With DFT (r2SCAN), we obtain for AlAs (F-43m) with Te on 1.56% of the As sites (3.4×10²⁰ cm⁻³) (periodic array of neutral dopants, at the undoped r2SCAN lattice, site symmetry -43m) (remark: not checked against measurements) an avg. NN bond length at the Te atom of 2.688 Å, a displacement of the Te atom from its ideal lattice site of 0.00 Å and a mean undoped-host bond length at the substitution site of 2.459 Å.
With r2SCAN+rVV10, we obtain for Se-site-doped 2H-WSe2 (P63/mmc) with an atomic ratio Te/(Se + Te) of 2.08% (6.7×10²⁰ cm⁻³) (3D bulk layered phase, charge-neutral ordered dopants, undoped r2SCAN+rVV10 cell, 3m dopant site) (remark: not checked against measurements) an avg. NN bond length at the Te atom of 2.702 Å, a displacement of the Te atom from its ideal lattice site of 0.21 Å and a mean undoped-host bond length at the substitution site of 2.533 Å.